First-principles data

Q: What does DFT (r2SCAN) give for VAg<sub>3</sub>O<sub>4</sub> (P-43n)?
A: The magnetic moment per atom is 0.00 μ_B/atom.

Task: estimate the r2SCAN+U result for Li<sub>4</sub>Mn<sub>2</sub>C<sub>3</sub>O<sub>15</sub> (R3c).
Answer: crystallographic density D<sub>x</sub> 2.56 g/cm^3 and decomposition energy ΔE<sub>d</sub> (compound minus competing phases) 149 meV per atom

Task: estimate the r2SCAN+U result for MoMn<sub>2</sub>O<sub>6</sub> (P-1).
Answer: ΔH<sub>f</sub> -1.90 eV per atom

Task: estimate the DFT (r2SCAN) result for Nb<sub>2</sub>SiO<sub>5</sub> (C2/c).
Answer: magnetic moment per atom 0.00 μ_B/atom

Task: estimate the r2SCAN+U result for Ni<sub>3</sub>Sr<sub>6</sub>NaO<sub>12</sub> (C2).
Answer: magnetic moment per atom 0.14 μ_B/atom

Task: estimate the r2SCAN+U result for VBrF<sub>2</sub> (I4<sub>1</sub>/amd).
Answer: magnetic moment per atom 0.50 μ_B/atom

Task: estimate the DFT (r2SCAN) result for GdIn2O4 (P21/m).
Answer: atomic volume 15.0 Å3/atom

Task: estimate the r2SCAN+rVV10 result for AlYAs<sub>2</sub> (P2<sub>1</sub>/c).
Answer: magnetic moment per atom 0.00 μ_B/atom

Q: What does DFT (r2SCAN) give for CoLu (Pm-3m)?
A: The crystallographic density D<sub>x</sub> is 10.95 g/cm^3, the decomposition energy ΔE<sub>d</sub> (compound minus competing phases) is -49 meV per atom, the E<sub>coh</sub> per atom is 4.70 eV per atom and the N(E<sub>F</sub>) is 0.32 per eV per atom.

Task: estimate the r2SCAN+rVV10 result for Cu5GaO3S (P21/c).
Answer: atomic volume 12.5 Å3/atom

Q: What does r2SCAN+U give for MoNiCa<sub>2</sub>O<sub>6</sub> (R3)?
A: The atomic volume is 12.4 Å3/atom.

Task: estimate the G₀W₀@r2SCAN, with spin-orbit coupling where it matters, at 300 K result for CuYTeS (P3m1) (start: r²SCAN, carriers: both).
Answer: G0W0 electron density-of-states effective mass 5.08 mₑ and G0W0 hole density-of-states effective mass 0.36 mₑ

Task: estimate the r2SCAN+U result for NiCsO<sub>2</sub> (Cmce).
Answer: modulus of elasticity in shear 13 GPa and Young's modulus E 36 GPa

Task: estimate the DFT (r2SCAN) result for the FeZn<sub>2</sub>LiS<sub>4</sub> (210) surface (Pmc2<sub>1</sub>).
Answer: surface energy 0.51 J/m^2

Task: estimate the DFT (r2SCAN) result for Ta<sub>2</sub>TiScB<sub>8</sub> (Pmmm).
Answer: ΔH<sub>f</sub> -0.95 eV per atom

Task: estimate the r2SCAN, with a core hole result for B<sub>5</sub>C<sub>36</sub>N<sub>5</sub> (P1) (element: N).
Answer: mean E<sub>B</sub>(N 1s) with the core hole included 398.19 eV and largest N 1s core-level shift between any two sites 0.71 eV